Simulation summary

## CoCu$_{5}$Al in R3m
MACE-MPA-0 (machine-learned potential) results
E$_{f}$: 0.04 eV/atom

## Ag$_{6}$Cu in R$\bar{3}$
MACE-MPA-0 (machine-learned potential) results
E$_{f}$: 0.05 eV/atom

## Mn$_{4}$Ir$_{2}$Rh$_{4}$Pt$_{2}$AlGa$_{3}$ in Fmm2
r²SCAN results
remark: doubtful: it includes the strain energy of another functional's geometry
E$_{f}$: -0.71 eV/atom

## Ti4Pd4Au3 in I4/mmm
PET-OMat-S (machine-learned potential) results
E$_{f}$: -0.59 eV/atom